Calculations on near-interface oxygen vacancy in a-Al<sub>2</sub>O<sub>3</sub>/a-InGa<sub>3</sub>Zn<sub>2</sub>O<sub>8</sub> (5.2 Å into the amorphous Al2O3 from interface 1, total charge +1, reaction: H in the O vacancy → the vacancy + H on a nearby anion) with r2SCAN (remark: one path at one site in one model; only H's modes are counted, with one too many at the saddle; not checked against measurements) yield a zero-point correction to the forward barrier (with hydrogen) of -0.059 eV, a zero-point correction to the forward barrier (with deuterium) of -0.041 eV, a zero-point correction to the reverse barrier (with hydrogen) of -0.111 eV, a zero-point correction to the reverse barrier (with deuterium) of -0.079 eV, a zero-point correction to the reaction energy (with hydrogen) of 0.053 eV and a zero-point correction to the reaction energy (with deuterium) of 0.037 eV.
Calculations on three-coordinated Si defect (2 × N, 1 × O neighbors) near the interface of Si(001) with Si<sub>4</sub>O<sub>5</sub>N<sub>2</sub> (1.9 Å into the amorphous Si4O5N2 from interface 1, total charge 0, reaction: Si-H + H′2 → Si-H′ + HH′) with r2SCAN (remark: one path at one site in one model; only H's modes are counted; not checked against measurements) yield a zero-point correction to the forward barrier (with hydrogen) of 0.063 eV, a zero-point correction to the forward barrier (with deuterium) of 0.045 eV, a zero-point correction to the reverse barrier (with hydrogen) of 0.088 eV, a zero-point correction to the reverse barrier (with deuterium) of 0.062 eV, a zero-point correction to the reaction energy (with hydrogen) of -0.025 eV and a zero-point correction to the reaction energy (with deuterium) of -0.017 eV.
With r2SCAN, we obtain for a Si dangling bond (backed by two O and one Si) near the interface of SiO2 on Si(001) (model 2) (0.9 Å into the amorphous SiO2 from interface 1, total charge 0, reaction: Si• + H2 → Si-H + H) (remark: one path at one site in one model; the end is hardly a minimum; only H's modes are counted; the same calculation in HSE06 missed its lab check) a zero-point correction to the forward barrier (with hydrogen) of -0.073 eV, a zero-point correction to the forward barrier (with deuterium) of -0.051 eV, a zero-point correction to the reverse barrier (with hydrogen) of -0.005 eV, a zero-point correction to the reverse barrier (with deuterium) of -0.004 eV, a zero-point correction to the reaction energy (with hydrogen) of -0.067 eV and a zero-point correction to the reaction energy (with deuterium) of -0.047 eV.
Calculations on a Ge dangling bond (backed by two O and one Ge) near the interface of GeO2 on Ge(001) (model 2) (1.1 Å into the amorphous GeO2 from interface 1, total charge 0, reaction: Ge• + H2 → Ge-H + H) with r2SCAN (remark: one path at one site in one model; the products have a lower arrangement; only H's modes are counted; not checked against measurements) yield a zero-point correction to the forward barrier (with hydrogen) of -0.113 eV, a zero-point correction to the forward barrier (with deuterium) of -0.080 eV, a zero-point correction to the reverse barrier (with hydrogen) of -0.008 eV, a zero-point correction to the reverse barrier (with deuterium) of -0.006 eV, a zero-point correction to the reaction energy (with hydrogen) of -0.105 eV and a zero-point correction to the reaction energy (with deuterium) of -0.074 eV.
With r2SCAN, we obtain for a Si dangling bond back-bonded to three C atoms near the interface of SiO<sub>2</sub> on the polar faces of 4H-SiC (model 3) (0.6 Å into the 4H-SiC from interface 1, the Si face, (0001), of 4H-SiC against SiO2, total charge +1, reaction: Si-H → bare Si + H in a nearby bond) (remark: one path at one site in one model; the bonds that change differ from those named; only H's modes are counted; the same calculation in HSE06 missed its lab check) a zero-point correction to the forward barrier (with hydrogen) of -0.082 eV, a zero-point correction to the forward barrier (with deuterium) of -0.058 eV, a zero-point correction to the reverse barrier (with hydrogen) of -0.139 eV, a zero-point correction to the reverse barrier (with deuterium) of -0.098 eV, a zero-point correction to the reaction energy (with hydrogen) of 0.057 eV and a zero-point correction to the reaction energy (with deuterium) of 0.040 eV.
Calculations on an N vacancy near the interface of a Si<sub>3</sub>N<sub>4</sub> layer on the polar faces of Al<sub>0.25</sub>Ga<sub>0.75</sub>N (1.4 Å into the Al0.25Ga0.75N from interface 1, the metal face, (0001), of Al0.25Ga0.75N against Si3N4, total charge +2, reaction: H in the N vacancy → the vacancy + H on a nearby anion) with r2SCAN (remark: one path at one site in one model; the products have a lower arrangement; only H's modes are counted; not checked against measurements) yield a zero-point correction to the forward barrier (with hydrogen) of -0.006 eV, a zero-point correction to the forward barrier (with deuterium) of -0.004 eV, a zero-point correction to the reverse barrier (with hydrogen) of -0.156 eV, a zero-point correction to the reverse barrier (with deuterium) of -0.110 eV, a zero-point correction to the reaction energy (with hydrogen) of 0.150 eV and a zero-point correction to the reaction energy (with deuterium) of 0.106 eV.
With r2SCAN, we obtain for a regular Zn-O bond near the interface of amorphous Al2O3 on amorphous InGaZn4O7 (0.2 Å into the amorphous Al2O3 from interface 1, total charge 0, reaction: Zn-O + H2O → Zn-OH + H-O) (remark: one path at one site in one model; only H's modes are counted; not checked against measurements) a zero-point correction to the forward barrier (with hydrogen) of -0.022 eV, a zero-point correction to the forward barrier (with deuterium) of -0.016 eV, a zero-point correction to the reverse barrier (with hydrogen) of -0.038 eV, a zero-point correction to the reverse barrier (with deuterium) of -0.027 eV, a zero-point correction to the reaction energy (with hydrogen) of 0.016 eV and a zero-point correction to the reaction energy (with deuterium) of 0.011 eV.
Calculations on a regular As-As bond near the interface of Al2O3 on As-terminated In0.5Ga0.5As(001) (1.2 Å into the In0.5Ga0.5As from interface 2, the lower As-terminated (001) face of In0.5Ga0.5As against Al2O3, total charge 0, reaction: As-As + H2 → As-H + H-As) with r2SCAN (remark: one path at one site in one model; a higher saddle may be missing; more than one step, with one saddle converged; only H's modes are counted; not checked against measurements) yield a zero-point correction to the forward barrier (with hydrogen) of -0.017 eV, a zero-point correction to the forward barrier (with deuterium) of -0.012 eV, a zero-point correction to the reverse barrier (with hydrogen) of -0.051 eV, a zero-point correction to the reverse barrier (with deuterium) of -0.036 eV, a zero-point correction to the reaction energy (with hydrogen) of 0.033 eV and a zero-point correction to the reaction energy (with deuterium) of 0.024 eV.
With r2SCAN, we obtain for near-interface oxygen vacancy in a-HfO<sub>2</sub>/a-In<sub>2</sub>O<sub>3</sub> (0.7 Å into the amorphous HfO2 from interface 2, total charge 0, reaction: the O vacancy + H2 → 2 H on its cations) (remark: one path at one site in one model; the H2 is bound to the site; more than one step, with one saddle converged; only H's modes are counted; not checked against measurements) a zero-point correction to the forward barrier (with hydrogen) of -0.122 eV, a zero-point correction to the forward barrier (with deuterium) of -0.086 eV, a zero-point correction to the reverse barrier (with hydrogen) of -0.080 eV, a zero-point correction to the reverse barrier (with deuterium) of -0.056 eV, a zero-point correction to the reaction energy (with hydrogen) of -0.042 eV and a zero-point correction to the reaction energy (with deuterium) of -0.030 eV.
With r2SCAN, we obtain for an O vacancy near the interface of amorphous SiO2 on amorphous InGaZnO4 (model 2) (3.4 Å into the amorphous InGaZnO4 from interface 2, total charge +2, reaction: H in the O vacancy + H on a nearby anion → the vacancy + H2) (remark: one path at one site in one model; the end is hardly a minimum; the products have a lower arrangement; only H's modes are counted, with one too many at the saddle; not checked against measurements) a zero-point correction to the forward barrier (with hydrogen) of -0.105 eV, a zero-point correction to the forward barrier (with deuterium) of -0.074 eV, a zero-point correction to the reverse barrier (with hydrogen) of 0.000 eV, a zero-point correction to the reverse barrier (with deuterium) of 0.000 eV, a zero-point correction to the reaction energy (with hydrogen) of -0.105 eV and a zero-point correction to the reaction energy (with deuterium) of -0.074 eV.
Calculations on near-interface oxygen vacancy in a-ZrO<sub>2</sub>/a-SiO<sub>2</sub> (1.2 Å into the amorphous ZrO2 from interface 1, total charge +1, reaction: H in the O vacancy → the vacancy + H on a nearby anion) with r2SCAN (remark: one path at one site in one model; an end point may not be fully relaxed; may include a change elsewhere in the stack; more than one step, with one saddle converged; the path dips below its start; the products have a lower arrangement; only H's modes are counted; not checked against measurements) yield a zero-point correction to the forward barrier (with hydrogen) of -0.051 eV, a zero-point correction to the forward barrier (with deuterium) of -0.036 eV, a zero-point correction to the reverse barrier (with hydrogen) of -0.164 eV, a zero-point correction to the reverse barrier (with deuterium) of -0.116 eV, a zero-point correction to the reaction energy (with hydrogen) of 0.113 eV and a zero-point correction to the reaction energy (with deuterium) of 0.080 eV.
Calculations on an As dangling bond (backed by two Ga and one As) near the interface of Al2O3 on As-terminated GaAs(001) (1.6 Å into the GaAs from interface 2, the lower As-terminated (001) face of GaAs against Al2O3, total charge 0, reaction: As• + H2 → As-H + H) with r2SCAN (remark: one path at one site in one model; the bonds that change differ from those named; the released atom ends up bonded, not free; only H's modes are counted, with one too many at the saddle; not checked against measurements) yield a zero-point correction to the forward barrier (with hydrogen) of -0.073 eV, a zero-point correction to the forward barrier (with deuterium) of -0.051 eV, a zero-point correction to the reverse barrier (with hydrogen) of -0.111 eV, a zero-point correction to the reverse barrier (with deuterium) of -0.079 eV, a zero-point correction to the reaction energy (with hydrogen) of 0.038 eV and a zero-point correction to the reaction energy (with deuterium) of 0.027 eV.
With r2SCAN, we obtain for an O vacancy near the interface of amorphous SiO2 on β-Ga2O3(010) (0.8 Å into the β-Ga2O3 from interface 1, total charge +1, reaction: H in the O vacancy → the vacancy + H on a nearby anion) (remark: one path at one site in one model; an end point may not be fully relaxed; the products have a lower arrangement; only H's modes are counted; not checked against measurements) a zero-point correction to the forward barrier (with hydrogen) of -0.063 eV, a zero-point correction to the forward barrier (with deuterium) of -0.044 eV, a zero-point correction to the reverse barrier (with hydrogen) of -0.162 eV, a zero-point correction to the reverse barrier (with deuterium) of -0.115 eV, a zero-point correction to the reaction energy (with hydrogen) of 0.100 eV and a zero-point correction to the reaction energy (with deuterium) of 0.071 eV.
With r2SCAN, we obtain for near-interface oxygen vacancy in a-Al<sub>2</sub>O<sub>3</sub>/a-In<sub>3</sub>GaZn<sub>2</sub>O<sub>8</sub> (0.4 Å into the amorphous Al2O3 from interface 2, total charge +1, reaction: H in the O vacancy → the vacancy + H on a nearby anion) (remark: one path at one site in one model; the products have a lower arrangement; only H's modes are counted; not checked against measurements) a zero-point correction to the forward barrier (with hydrogen) of -0.082 eV, a zero-point correction to the forward barrier (with deuterium) of -0.058 eV, a zero-point correction to the reverse barrier (with hydrogen) of -0.171 eV, a zero-point correction to the reverse barrier (with deuterium) of -0.121 eV, a zero-point correction to the reaction energy (with hydrogen) of 0.089 eV and a zero-point correction to the reaction energy (with deuterium) of 0.063 eV.
With r2SCAN, we obtain for defect-free O site near the all-amorphous interface of HfO<sub>2</sub> on InGaZn<sub>4</sub>O<sub>7</sub> (2.0 Å into the amorphous InGaZn4O7 from interface 2, total charge +1, reaction: O-H → H on another O, sought towards the channel's middle) (remark: one path at one site in one model; the reactants have a lower arrangement; only H's modes are counted; not checked against measurements) a zero-point correction to the forward barrier (with hydrogen) of -0.137 eV, a zero-point correction to the forward barrier (with deuterium) of -0.097 eV, a zero-point correction to the reverse barrier (with hydrogen) of -0.138 eV, a zero-point correction to the reverse barrier (with deuterium) of -0.097 eV, a zero-point correction to the reaction energy (with hydrogen) of 0.001 eV and a zero-point correction to the reaction energy (with deuterium) of 0.001 eV.
Calculations on an O vacancy near the interface of amorphous HfO<sub>2</sub> on single-layer WSe<sub>2</sub> (2.0 Å into the amorphous HfO2 from interface 1, total charge +2, reaction: H in the O vacancy + H on a nearby anion → the vacancy + H2) with r²SCAN+rVV10 (remark: one path at one site in one model; the reactants have a lower arrangement; only H's modes are counted; not checked against measurements) yield a zero-point correction to the forward barrier (with hydrogen) of -0.124 eV, a zero-point correction to the forward barrier (with deuterium) of -0.088 eV, a zero-point correction to the reverse barrier (with hydrogen) of -0.054 eV, a zero-point correction to the reverse barrier (with deuterium) of -0.038 eV, a zero-point correction to the reaction energy (with hydrogen) of -0.070 eV and a zero-point correction to the reaction energy (with deuterium) of -0.050 eV.